{"compound": "an N vacancy with added 2 H near the interface of Al2O3 on GaN(0001)", "system": "6.2 Å into the GaN from interface 2, the N face, (000-1), of GaN against Al2O3", "method": "HISS", "remark": "one site in one model; the passivant doesn't stay bonded at the defect; the same calculation in HSE06 missed its lab check", "transition level above valence band of GaN (+3/+1) [eV]": 1.19}
{"compound": "N vacancy with added H near the SiO2/GaN(1-100) interface", "system": "0.5 Å into the GaN from interface 1", "method": "r2SCAN", "remark": "one site in one model; includes a wider rearrangement of the stack; its depth differs with its charge; the same calculation in HSE06 missed its lab check", "transition level above valence band of GaN (+2/+1) [eV]": 1.72, "transition level above valence band of GaN (+1/0) [eV]": 1.91}
{"compound": "interstitial H near the interface of Si3N4 on the polar faces of GaN", "system": "2.7 Å into the amorphous Si3N4 from interface 1, the Ga face, (0001), of GaN against Si3N4, bonded to 1 N at charge +2, bonded to 1 Si at charge -1", "method": "HSE06", "remark": "one site in one model; one charge is only metastable; the glass itself may hold the carrier; the defect moves or rebonds away from this site; this method missed its lab check", "transition level above valence band of GaN (+2/+1) [eV]": -0.15, "transition level below conduction band of GaN (+2/+1) [eV]": 3.36, "transition level above valence band of amorphous Si3N4 (+2/+1) [eV]": -0.60, "transition level below conduction band of amorphous Si3N4 (+2/+1) [eV]": 5.04}
{"compound": "V_N near the HfO2/GaN(0001) interface", "system": "0.9 Å into the GaN from interface 2, the N face, (000-1), of GaN against HfO2, at a site bonded to 3 Ga + 1 Hf", "method": "TASK", "remark": "one site in one model; the defect moves or rebonds away from this site; includes a wider rearrangement of the stack; the same calculation in HSE06 missed its lab check", "transition level above valence band of GaN (+3/-1) [eV]": 2.55}
{"compound": "a Ga vacancy near the interface of pseudomorphic Al0.5Ga0.5N on GaN(0001)", "system": "1.6 Å into the Al0.5Ga0.5N from interface 1, the Ga face, (0001), of GaN against Al0.5Ga0.5N, at a site bonded to 4 N", "method": "r2SCAN", "remark": "one site in one model; one charge is only metastable; the defect moves or rebonds away from this site; a broken-symmetry spin state; the same calculation in HSE06 missed its lab check", "transition level above valence band of GaN (+2/+1) [eV]": -0.38}
{"compound": "V_N–H complex near the pseudomorphic Al0.25Ga0.75N/GaN(0001) interface", "system": "1.6 Å into the Al0.25Ga0.75N from interface 2, the N face, (000-1), of GaN against Al0.25Ga0.75N", "method": "TASK", "remark": "one site in one model; the passivant doesn't stay bonded at the defect; the same calculation in HSE06 missed its lab check", "transition level above valence band of GaN (+2/0) [eV]": 1.83}
{"compound": "V_N near the Al2SiO5/GaN(0001) interface", "system": "4.1 Å into the GaN from interface 1, the Ga face, (0001), of GaN against Al2SiO5, at a site bonded to 4 Ga", "method": "r2SCAN", "remark": "one site in one model; the same calculation in HSE06 missed its lab check", "transition level above valence band of GaN (+1/0) [eV]": 2.28}